PBE0-D3(BJ)//ωB97X-D3(BJ) run on the gas-phase reaction HfCl4 + Si(OH)(OSiH3)3 → Hf(OH)Cl3 + SiCl(OSiH3)3, second reactant: a molecular model of a lone silanol; surface modeled: silica (remark: not checked against measurements; the saddle lies below the separated products; another of the model's groups binds in the highest saddle, which may lie too low) finished: 298 K activation enthalpy for the singlet channel measured from the separated-reactant asymptote = 11.2 kJ mol⁻¹